Calculated properties

- RuCo4Ni2 (space group #8), +0.8% biaxial strain in the (010) plane: PET-OMat-S (machine-learned potential) energy relative to the unstrained cell 1.644 meV/atom, mean in-plane stress, positive in tension 2.900 GPa
- SrMg3 (space group #194), +1.5% biaxial strain in the (0001) plane: DFT-PBE (remark: doubtful) energy relative to the unstrained cell 1.181 meV/atom
- nitrate of potash (KNO3) (space group #160), +3% uniaxial strain along [1-100]: DFT (LDA) (remark: doubtful: it relaxed to a cell whose proportions differ from the given one's by over 8%) energy relative to the unstrained cell 1.386 meV/atom, uniaxial stress, positive in tension 1.188 GPa
- Sn2SiGe3 (space group #44), -1% biaxial strain in the (001) plane: PET-OMat-S (machine-learned potential) energy relative to the unstrained cell 1.478 meV/atom, mean in-plane stress, positive in tension -0.885 GPa
- wurtzite gallium(III) arsenide, +1.5% uniaxial strain along [0001]: DFT-r2SCAN energy relative to the unstrained cell 2.414 meV/atom, uniaxial stress, positive in tension 2.260 GPa
- ilmenite-type LN, -2.25% biaxial strain in the (0001) plane, other dimensions held: PET-OMAD-S (machine-learned potential) energy relative to the unstrained cell 11.25 meV/atom, mean in-plane stress, positive in tension -7.578 GPa
- LiCr3O8 (space group #58), +2% uniaxial strain along [001]: PET-OMat-S (machine-learned potential) (remark: not the ground state) energy relative to the unstrained cell 2.213 meV/atom, uniaxial stress, positive in tension 2.864 GPa
- KLaSn2O6 (space group P4/mmm), +1.6% biaxial strain in the (001) plane: MACE-MPA-0 (machine-learned potential) energy relative to the unstrained cell 6.007 meV/atom, mean in-plane stress, positive in tension 4.237 GPa
- Ti4InAlO2 (space group P-6m2), +1.6% biaxial strain in the (10-10) plane, other dimensions held: CHGNet 0.3.0 (machine-learned potential) energy relative to the unstrained cell 5.368 meV/atom, mean in-plane stress, positive in tension 3.715 GPa
- Hg2AsF (space group #187), +0.75% biaxial strain in the (0001) plane: PET-OMat-S (machine-learned potential) energy relative to the unstrained cell 0.748 meV/atom, mean in-plane stress, positive in tension 0.617 GPa
- Fe2CoNi (space group #123), -0.5% biaxial strain in the (100) plane: PET-OMat-S (machine-learned potential) energy relative to the unstrained cell 0.064 meV/atom, mean in-plane stress, positive in tension -0.155 GPa
- Ni6Ge2P (space group #189), +2% biaxial strain in the (0001) plane, other dimensions held: SevenNet-l3i5 (machine-learned potential) energy relative to the unstrained cell 10.47 meV/atom, mean in-plane stress, positive in tension 6.791 GPa
- Pb3SnO4 (space group #6), -1% biaxial strain in the (001) plane: DFT (LDA) energy relative to the unstrained cell 1.531 meV/atom, mean in-plane stress, positive in tension -1.426 GPa
- bilayer Ruddlesden-Popper Sr3Mo2O7, +2% biaxial strain in the (001) plane: DFT-PBE (remark: doubtful) energy relative to the unstrained cell 8.428 meV/atom
- GeSi9C2 (space group #6), +2% uniaxial strain along [100]: PET-OMAD-S (machine-learned potential) energy relative to the unstrained cell 3.255 meV/atom, uniaxial stress, positive in tension 3.143 GPa
- In3GaTe4 (space group #97), +1.5% biaxial strain in the (110) plane: DFT-r2SCAN energy relative to the unstrained cell 2.343 meV/atom, mean in-plane stress, positive in tension 0.794 GPa
- CdZnO2 (space group P3m1), +2% biaxial strain in the (0001) plane, other dimensions held: PET-OMat-S (machine-learned potential) energy relative to the unstrained cell 7.556 meV/atom, mean in-plane stress, positive in tension 3.999 GPa
- GeSi3 (space group #8), +1.5% uniaxial strain along [100], other dimensions held: Tersoff (force field) energy relative to the unstrained cell 2.448 meV/atom, uniaxial stress, positive in tension 2.525 GPa
- indium gallium zinc oxide (InGaZnO4) (space group #160), -1.5% uniaxial strain along [11-20], other dimensions held: PET-OMat-S (machine-learned potential) energy relative to the unstrained cell 2.022 meV/atom, uniaxial stress, positive in tension -3.579 GPa
- BST 50/50 (BaSrTi2O6) (space group #225), +1% uniaxial strain along [110], other dimensions held: rigid-ion Morse (force field) energy relative to the unstrained cell 1.185 meV/atom, uniaxial stress, positive in tension 3.014 GPa
- GaAl5N3P3 (space group #8), +0.5% biaxial strain in the (001) plane: DFT-PBEsol energy relative to the unstrained cell 0.375 meV/atom, mean in-plane stress, positive in tension 0.866 GPa
- CaMg2As2 (space group #164), +1.6% biaxial strain in the (0001) plane: DFT-PBEsol energy relative to the unstrained cell 4.370 meV/atom, mean in-plane stress, positive in tension 1.888 GPa
- Cu2ZnSnSe4 (space group I-42m), +1.6% uniaxial strain along [100], other dimensions held: DFT-PBE energy relative to the unstrained cell 1.327 meV/atom, uniaxial stress, positive in tension 1.175 GPa
- zincblende gallium(III) antimonide, -0.75% uniaxial strain along [110]: DFT-PBE energy relative to the unstrained cell 0.375 meV/atom, uniaxial stress, positive in tension -0.518 GPa
- InGa2AlSb4 (space group #160), +1.5% biaxial strain in the (0001) plane: PET-MAD-S 1.6 (machine-learned potential) energy relative to the unstrained cell 4.474 meV/atom, mean in-plane stress, positive in tension 1.501 GPa
- hafnium zirconate (HfZrO4) (space group #115), +2.4% biaxial strain in the (001) plane: DFT-PBE energy relative to the unstrained cell 20.99 meV/atom, mean in-plane stress, positive in tension 12.06 GPa
- CaCdCl4, two-dimensional structure, +1.5% uniaxial strain in its plane, at right angles to a shortest lattice vector: PET-OMat-S (machine-learned potential) energy relative to the unstrained cell 0.690 meV/atom, uniaxial stress, positive in tension 0.317 N/m
- La2TaNbO8 (space group #5), -1.5% biaxial strain in the (100) plane: DFT-PBEsol energy relative to the unstrained cell 4.363 meV/atom, mean in-plane stress, positive in tension -3.349 GPa
- CrAsSe4, sheet, -1.5% biaxial strain in its plane: SevenNet-0 (machine-learned potential) energy relative to the unstrained cell 2.534 meV/atom, mean in-plane stress, positive in tension -0.708 N/m
- GeSiO4 (space group P21), +3% uniaxial strain along [100], other dimensions held: PET-OMat-S (machine-learned potential) energy relative to the unstrained cell 2.335 meV/atom, uniaxial stress, positive in tension 1.632 GPa
- sphalerite-type cadmium(II) telluride, +0.5% uniaxial strain along [001]: SCAN energy relative to the unstrained cell 0.041 meV/atom, uniaxial stress, positive in tension 0.128 GPa
- TaSnSe4 (space group #10), +3% uniaxial strain along [001]: DFT-r2SCAN (remark: doubtful: it includes the strain energy of another functional's geometry) energy relative to the unstrained cell 7.695 meV/atom